Simulation summary

rev-vdW-DF2 gives NH2NH adsorbed on Ru(0001) precovered with 1.3 dmbd per nm² (1.59 nm² cell, dmbd: 2,3-dimethylbutadiene) (remark: this method missed its lab check on clean surfaces; the clean surface's cell may differ in width) a ΔΔE_ads vs. clean surface (positive = weaker binding) of 0.24 eV.